First-principles data

- SbOF3 in Cmcm: r2SCAN+rVV10 shifted to the HSE06 gap long-wavelength limit of the optical refractive index n<sub>∞</sub> 1.62, ion-clamped dielectric constant 2.63, index of refraction at 589 nm 1.64, optical birefringence (λ → ∞) 0.009, optical anisotropy Δn (589 nm) 0.010, V<sub>d</sub> 39
- K5ReO6 in C2/m: r2SCAN shifted to the HSE06 gap long-wavelength limit of the optical refractive index n<sub>∞</sub> 1.91, ion-clamped dielectric constant 3.65, index of refraction at 589 nm 1.99, optical birefringence (λ → ∞) 0.017, optical anisotropy Δn (589 nm) 0.021, V<sub>d</sub> 16
- C<sub>14</sub>H<sub>22</sub>N<sub>8</sub>O<sub>12</sub> in P-1: r2SCAN+rVV10 shifted to the HSE06 gap long-wavelength limit of the optical refractive index n<sub>∞</sub> 1.70, ion-clamped dielectric constant 2.89, index of refraction at 589 nm 1.73, optical birefringence (λ → ∞) 0.272, optical anisotropy Δn (589 nm) 0.293, V<sub>d</sub> 35
- monoclinic C2CsO6Sc in C2/c: r2SCAN shifted to the HSE06 gap long-wavelength limit of the optical refractive index n<sub>∞</sub> 1.67, ion-clamped dielectric constant 2.78, index of refraction at 589 nm 1.69, optical birefringence (λ → ∞) 0.109, optical anisotropy Δn (589 nm) 0.115, V<sub>d</sub> 49
- LiCmPo<sub>2</sub> in R-3m: r2SCAN+rVV10 shifted to the HSE06 gap long-wavelength limit of the optical refractive index n<sub>∞</sub> 3.08, ion-clamped dielectric constant 9.49, index of refraction at 589 nm 3.84, optical birefringence (λ → ∞) 0.205, optical anisotropy Δn (589 nm) 0.496, threshold energy for direct absorption of 1 per micrometer 1.66 eV
- Sr<sub>3</sub>C<sub>3</sub>H<sub>2</sub> in Cmcm: r2SCAN shifted to the HSE06 gap long-wavelength limit of the optical refractive index n<sub>∞</sub> 2.28, ion-clamped dielectric constant 5.22, index of refraction at 589 nm 2.85, optical birefringence (λ → ∞) 0.609, optical anisotropy Δn (589 nm) 1.446, threshold energy for direct absorption of 1 per micrometer 1.98 eV
- PaHgF<sub>6</sub> in Fm-3m: r2SCAN shifted to the HSE06 gap long-wavelength limit of the optical refractive index n<sub>∞</sub> 1.49, ion-clamped dielectric constant 2.23, index of refraction at 589 nm 1.52, threshold energy for direct absorption of 1 per micrometer 4.19 eV, calculated energy difference ΔE (absorption onset minus band gap) 2.59 eV, threshold energy for direct absorption of 10 per micrometer 4.23 eV
- NpIn<sub>2</sub>CdCl<sub>8</sub> in P2/m: r2SCAN+rVV10 shifted to the HSE06 gap long-wavelength limit of the optical refractive index n<sub>∞</sub> 2.04, ion-clamped dielectric constant 4.18, index of refraction at 589 nm 2.18, optical birefringence (λ → ∞) 0.206, optical anisotropy Δn (589 nm) 0.348, threshold energy for direct absorption of 1 per micrometer 1.79 eV
- La4Cu6MnS10 in P-1: r2SCAN shifted to the HSE06 gap long-wavelength limit of the optical refractive index n<sub>∞</sub> 2.77, ion-clamped dielectric constant 7.68, index of refraction at 589 nm 3.03, optical birefringence (λ → ∞) 0.068, optical anisotropy Δn (589 nm) 0.102, threshold energy for direct absorption of 1 per micrometer 2.74 eV
- TlOsOCl4 in C2/m: r2SCAN+rVV10 shifted to the HSE06 gap long-wavelength limit of the optical refractive index n<sub>∞</sub> 3.16, ion-clamped dielectric constant 9.98, index of refraction at 589 nm 3.90, optical birefringence (λ → ∞) 1.294, optical anisotropy Δn (589 nm) 3.653, threshold energy for direct absorption of 1 per micrometer 1.09 eV
- Zn<sub>2</sub>CaCs<sub>2</sub>O<sub>4</sub> in C2/m: r2SCAN shifted to the HSE06 gap long-wavelength limit of the optical refractive index n<sub>∞</sub> 1.87, ion-clamped dielectric constant 3.49, index of refraction at 589 nm 1.91, optical birefringence (λ → ∞) 0.038, optical anisotropy Δn (589 nm) 0.040, V<sub>d</sub> 29
- Hf<sub>2</sub>As<sub>2</sub>O<sub>12</sub>S in Cc: r2SCAN shifted to the HSE06 gap long-wavelength limit of the optical refractive index n<sub>∞</sub> 1.64, ion-clamped dielectric constant 2.69, index of refraction at 589 nm 1.66, optical birefringence (λ → ∞) 0.010, optical anisotropy Δn (589 nm) 0.011, V<sub>d</sub> 53